DFT results

* ScReSi (space group P-62m): r2SCAN E_form -0.64 eV per atom